compound, space group, case, functional, remark, average electron effective mass [m0], lab value
RbLiSO4, P63, -, r2SCAN, -, 0.57, -
tetragonal perovskite BaTiO3, -, +0.5% uniaxial strain along [001], PBE, doubtful, 0.66, BaTiO3 (P4mm): electron mass = 6.5 m_e (n-type)
Nb2O5 (niobium oxide), "Cmmm, orthorhombic", -, PBE, doubtful, 0.37, Nb2O5 (phase not stated): electron mass = 3 m_e (density-of-states)
ZnSnO2 (zinc tin oxide), "P4mm, tetragonal", -, r2SCAN+D3(BJ), -, 0.51, -
ordered Hf0.5Ti0.5O2, "Pmc2_1, orthorhombic", +1.5% biaxial strain in the (100) plane, PBEsol, doubtful: two programs disagree under PBEsol, 1.49, -
LiGaSe2, Pna21, -, PBEsol, -, 0.24, -
GeSc2Te4, "I-4m2, tetragonal", -, LAK, -, 0.43, -
BiSb5Se2Te7, -, sheet, r2SCAN, -, 0.13, -
Ga5AlP3As3, "Pmm2, orthorhombic", -1% uniaxial strain along [001], PBE, doubtful, 0.31, -
cubic perovskite TlMnF3, -, -, PBE, -, 0.51, -
alpha-MgH2, P42/mnm, at 4 GPa, vdW-DF-C09, -, 0.50, -
ordered CsPbCl1.5Br1.5, "Cm, monoclinic", +0.8% biaxial strain in the (100) plane, LDA, -, 0.26, -